Calculated properties

crystal  symmetry  theory  result
SrCaSn  Pnma, No. 62  r2SCAN  field gradient Vzz (Sr) 2.71 ×10²¹ V/m²; field gradient's asymmetry (Sr) 0.45; quadrupole coupling size (Sr) 20.0 MHz; highest NQR line (Sr) 3.27 MHz; field gradient Vzz (Ca) 0.79 ×10²¹ V/m²; field gradient's asymmetry (Ca) 0.19
NaMgMnBr$_{5}$  C2/c, No. 15  r2SCAN+U+rVV10  field gradient Vzz (Na) 0.89 ×10²¹ V/m²; field gradient's asymmetry (Na) 0.73; quadrupole coupling size (Na) 2.23 MHz; highest NQR line (Na) 1.21 MHz; field gradient Vzz (Mg) -0.62 ×10²¹ V/m²; field gradient's asymmetry (Mg) 0.95
Ba$_{3}$GeSe$_{4}$  Pm, No. 6  r2SCAN+rVV10  field gradient Vzz (Ge) 4.22 ×10²¹ V/m²; field gradient's asymmetry (Ge) 0.89; quadrupole coupling size (Ge) 20.0 MHz; highest NQR line (Ge) 3.11 MHz
TaBe  Cmcm, No. 63  r2SCAN  field gradient Vzz (Ta) -4.60 ×10²¹ V/m²; field gradient's asymmetry (Ta) 0.17; quadrupole coupling size (Ta) 352 MHz; highest NQR line (Ta) 75.3 MHz; field gradient Vzz (Be) -0.08 ×10²¹ V/m²; field gradient's asymmetry (Be) 0.30
La$_{2}$NiGe$_{3}$  P6/mmm, No. 191  r2SCAN  field gradient Vzz (Ni) 2.29 ×10²¹ V/m²; field gradient's asymmetry (Ni) 0.00; quadrupole coupling size (Ni) 8.96 MHz; highest NQR line (Ni) 4.48 MHz; field gradient Vzz (Ge) 8.86 ×10²¹ V/m²; field gradient's asymmetry (Ge) 0.47
Zr$_{3}$Pd  Pm-3n, No. 223  r2SCAN  field gradient Vzz (Zr) 13.8 ×10²¹ V/m²; field gradient's asymmetry (Zr) 0.00; quadrupole coupling size (Zr) 58.7 MHz; highest NQR line (Zr) 17.6 MHz; field gradient Vzz (Pd) 0.00 ×10²¹ V/m²
ZrPdIn$_{2}$  Cmcm, No. 63  r2SCAN  field gradient Vzz (Zr) -1.99 ×10²¹ V/m²; field gradient's asymmetry (Zr) 0.57; quadrupole coupling size (Zr) 8.47 MHz; highest NQR line (Zr) 2.41 MHz; field gradient Vzz (Pd) 4.21 ×10²¹ V/m²; field gradient's asymmetry (Pd) 0.06
Co$_{3}$Ni$_{12}$Al  P4/mmm, No. 123  r2SCAN  field gradient Vzz (Al) -0.11 ×10²¹ V/m²; field gradient's asymmetry (Al) 0.00; quadrupole coupling size (Al) 0.381 MHz; highest NQR line (Al) 0.114 MHz
D023 MgAg$_{3}$  -  r2SCAN  field gradient Vzz (Mg) 0.16 ×10²¹ V/m²; field gradient's asymmetry (Mg) 0.00; quadrupole coupling size (Mg) 0.768 MHz; highest NQR line (Mg) 0.230 MHz
Y2Au2Zn3  C2/m  r2SCAN  field gradient Vzz (Y) 1.68 ×10²¹ V/m²; field gradient's asymmetry (Y) 0.10
Er2Co(SO4)2(TeO3)2  P-1  r2SCAN+U  field gradient Vzz (Co) 10.5 ×10²¹ V/m²; field gradient's asymmetry (Co) 0.39; quadrupole coupling size (Co) 106 MHz; highest NQR line (Co) 22.4 MHz; field gradient Vzz (Te) -49.3 ×10²¹ V/m²; field gradient's asymmetry (Te) 0.12
LiNp$_{5}$S$_{8}$  P1, No. 1  r2SCAN  field gradient Vzz (Li) 0.064 ×10²¹ V/m²; field gradient's asymmetry (Li) 0.47; quadrupole coupling size (Li) 0.062 MHz; highest NQR line (Li) 0.032 MHz
In2Pa2Se5  Cmce  r2SCAN+rVV10  field gradient Vzz (In) -3.06 ×10²¹ V/m²; field gradient's asymmetry (In) 0.83; quadrupole coupling size (In) 57.1 MHz; highest NQR line (In) 8.97 MHz
LaNi$_{8}$Si$_{3}$  C2/c, No. 15  r2SCAN  field gradient Vzz (La) 2.50 ×10²¹ V/m²; field gradient's asymmetry (La) 0.07; quadrupole coupling size (La) 12.4 MHz; highest NQR line (La) 2.66 MHz
Na$_{3}$AlP$_{3}$O$_{9}$N  P2$_{1}$3, No. 198  r2SCAN  field gradient Vzz (Al) -0.087 ×10²¹ V/m²; field gradient's asymmetry (Al) 0.00; quadrupole coupling size (Al) 0.310 MHz; highest NQR line (Al) 0.093 MHz; field gradient Vzz (P) 4.20 ×10²¹ V/m²; field gradient's asymmetry (P) 0.66
Na$_{3}$MoF$_{7}$  Cm, No. 8  r2SCAN+U  field gradient Vzz (Mo) -8.15 ×10²¹ V/m²; field gradient's asymmetry (Mo) 0.68; quadrupole coupling size (Mo) 4.34 MHz; highest NQR line (Mo) 1.21 MHz
CsScP2S7  C2  r2SCAN+rVV10  field gradient Vzz (Cs) 5.89 ×10²¹ V/m²; field gradient's asymmetry (Cs) 0.55; quadrupole coupling size (Cs) 0.488 MHz; highest NQR line (Cs) 0.101 MHz; field gradient Vzz (Sc) -0.95 ×10²¹ V/m²; field gradient's asymmetry (Sc) 0.66
Tl$_{3}$BiSc$_{2}$Te$_{6}$  C2/m, No. 12  r2SCAN+rVV10  field gradient Vzz (Bi) -10.4 ×10²¹ V/m²; field gradient's asymmetry (Bi) 0.20; quadrupole coupling size (Bi) 107 MHz; highest NQR line (Bi) 17.7 MHz; field gradient Vzz (Sc) -0.154 ×10²¹ V/m²; field gradient's asymmetry (Sc) 0.80
TaWMo  I4mm, No. 107  r2SCAN  field gradient Vzz (Ta) 1.34 ×10²¹ V/m²; field gradient's asymmetry (Ta) 0.00; quadrupole coupling size (Ta) 103 MHz; highest NQR line (Ta) 22.0 MHz; field gradient Vzz (W) -1.17 ×10²¹ V/m²; field gradient's asymmetry (W) 0.00
C$_{12}$H$_{14}$CdCl$_{4}$N$_{2}$  P2$_{1}$/c, No. 14  r2SCAN+rVV10  field gradient Vzz (N) 2.47 ×10²¹ V/m²; field gradient's asymmetry (N) 0.05; quadrupole coupling size (N) 1.22 MHz; highest NQR line (N) 0.932 MHz; field gradient Vzz (Cd) -5.05 ×10²¹ V/m²; field gradient's asymmetry (Cd) 0.18
Ba2SmNbO6  Fm-3m  r2SCAN  field gradient Vzz (Ba) 0.00 ×10²¹ V/m²; field gradient Vzz (Sm) 0.00 ×10²¹ V/m²; field gradient Vzz (Nb) 0.00 ×10²¹ V/m²; field gradient Vzz (O) -1.72 ×10²¹ V/m²; field gradient's asymmetry (O) 0.00; quadrupole coupling size (O) 1.06 MHz
RbAg$_{2}$PSe$_{3}$S  Cm, No. 8  r2SCAN+rVV10  field gradient Vzz (Rb) 1.45 ×10²¹ V/m²; field gradient's asymmetry (Rb) 0.28; quadrupole coupling size (Rb) 4.69 MHz; highest NQR line (Rb) 2.38 MHz; field gradient Vzz (Ag) 8.03 ×10²¹ V/m²; field gradient's asymmetry (Ag) 0.05
LiAc$_{2}$RuO$_{6}$  C2/m, No. 12  r2SCAN  field gradient Vzz (Li) 0.038 ×10²¹ V/m²; field gradient's asymmetry (Li) 0.55; quadrupole coupling size (Li) 0.037 MHz; highest NQR line (Li) 0.020 MHz; field gradient Vzz (Ac) -11.7 ×10²¹ V/m²; field gradient's asymmetry (Ac) 0.96
Mn$_{9}$Fe$_{4}$Ga$_{11}$  Cmmm, No. 65  r2SCAN  field gradient Vzz (Fe) -3.76 ×10²¹ V/m²; field gradient's asymmetry (Fe) 0.24